{"compound": "intermetallic La₄NiSn₈", "space_group": "Pmm2", "method": "r²SCAN", "shear modulus [GPa]": 35.4, "Young's modulus [GPa]": 88.3, "Poisson ratio": 0.25, "density [g/cm³]": 7.09, "hydrostatic bulk modulus [GPa]": 56.4, "universal anisotropy index": 0.61}
{"compound": "Mo2MnB2", "space_group": "P4/mbm", "method": "r²SCAN", "shear modulus [GPa]": 191, "Young's modulus [GPa]": 466, "Poisson ratio": 0.22, "density [g/cm³]": 8.36, "hydrostatic bulk modulus [GPa]": 276, "universal anisotropy index": 0.15}
{"compound": "BaGeIrO₆", "space_group": "P312", "method": "r²SCAN", "shear modulus [GPa]": 43.3, "Young's modulus [GPa]": 114, "Poisson ratio": 0.32, "density [g/cm³]": 6.30, "hydrostatic bulk modulus [GPa]": 101, "universal anisotropy index": 1.2}
{"compound": "MgGa₂S₄ (magnesium gallium sulfide)", "space_group": "C2/c", "method": "r²SCAN", "shear modulus [GPa]": 28.7, "Young's modulus [GPa]": 71.4, "Poisson ratio": 0.24, "density [g/cm³]": 3.29, "hydrostatic bulk modulus [GPa]": 43.5, "universal anisotropy index": 0.83}
{"compound": "SmPd₂Si (samarium palladium silicide)", "space_group": "Pnma", "method": "r²SCAN", "shear modulus [GPa]": 46.1, "Young's modulus [GPa]": 124, "Poisson ratio": 0.34, "density [g/cm³]": 8.99, "hydrostatic bulk modulus [GPa]": 129, "universal anisotropy index": 0.18}
{"compound": "La₆Mg₂₃Sb (lanthanum magnesium antimonide)", "space_group": "Fm3̄m", "method": "r²SCAN", "shear modulus [GPa]": 23.0, "Young's modulus [GPa]": 57.7, "Poisson ratio": 0.26, "density [g/cm³]": 3.16, "hydrostatic bulk modulus [GPa]": 39.6, "universal anisotropy index": 0.49}
{"compound": "HfZrN2", "space_group": "P4/mmm", "method": "r²SCAN", "shear modulus [GPa]": 163, "Young's modulus [GPa]": 409, "Poisson ratio": 0.25, "density [g/cm³]": 10.5, "hydrostatic bulk modulus [GPa]": 273, "universal anisotropy index": 0.43}
{"compound": "ZnTiNb₂O₈ (zinc titanium niobium oxide)", "space_group": "P2", "method": "r²SCAN", "shear modulus [GPa]": 63.3, "Young's modulus [GPa]": 169, "Poisson ratio": 0.34, "density [g/cm³]": 5.35, "hydrostatic bulk modulus [GPa]": 171, "universal anisotropy index": 0.52}
{"compound": "intermetallic HfNb₃", "space_group": "Immm", "method": "r²SCAN", "shear modulus [GPa]": 41.1, "Young's modulus [GPa]": 113, "Poisson ratio": 0.38, "density [g/cm³]": 10, "hydrostatic bulk modulus [GPa]": 151, "universal anisotropy index": 0.43}
{"compound": "gamma-Zn₃(PO₄)₂", "method": "r²SCAN", "shear modulus [GPa]": 29.8, "Young's modulus [GPa]": 79.6, "Poisson ratio": 0.34, "density [g/cm³]": 4.02, "hydrostatic bulk modulus [GPa]": 73.7, "universal anisotropy index": 0.71, "experimental value": "Zn3(PO4)2 (monoclinic): density = 4 g/cm³ (288 K)"}
{"compound": "Zr4Co2Zn5", "space_group": "P2/m", "method": "r²SCAN", "shear modulus [GPa]": 37.8, "Young's modulus [GPa]": 101, "Poisson ratio": 0.34, "density [g/cm³]": 7.17, "hydrostatic bulk modulus [GPa]": 104, "universal anisotropy index": 0.48}
{"compound": "C₃₁H₃₂BrN₃O₃", "space_group": "P1", "method": "r2SCAN+rVV10", "shear modulus [GPa]": 2.9, "Young's modulus [GPa]": 8.1, "Poisson ratio": 0.39, "density [g/cm³]": 1.47, "hydrostatic bulk modulus [GPa]": 11.3, "universal anisotropy index": 7.6}
{"compound": "intermetallic SrMgAu", "space_group": "P4/nmm", "method": "r²SCAN", "shear modulus [GPa]": 15.1, "Young's modulus [GPa]": 40.5, "Poisson ratio": 0.34, "density [g/cm³]": 6.38, "hydrostatic bulk modulus [GPa]": 42.3, "universal anisotropy index": 0.40}
{"compound": "intermetallic TiPt₂Zn", "space_group": "Pmmn", "method": "r²SCAN", "shear modulus [GPa]": 73.4, "Young's modulus [GPa]": 197, "Poisson ratio": 0.34, "density [g/cm³]": 14.2, "hydrostatic bulk modulus [GPa]": 209, "universal anisotropy index": 0.82}
{"compound": "Ba3Pd2Au4", "space_group": "C2/m", "method": "r²SCAN", "shear modulus [GPa]": 18.3, "Young's modulus [GPa]": 49.3, "Poisson ratio": 0.35, "density [g/cm³]": 9.43, "hydrostatic bulk modulus [GPa]": 49.9, "universal anisotropy index": 0.56}
{"compound": "Ag₂BiInS₄ (silver bismuth indium sulfide)", "space_group": "Pmn2₁", "method": "r2SCAN+rVV10", "shear modulus [GPa]": 10.2, "Young's modulus [GPa]": 28.3, "Poisson ratio": 0.39, "density [g/cm³]": 5.57, "hydrostatic bulk modulus [GPa]": 32.6, "universal anisotropy index": 2.1}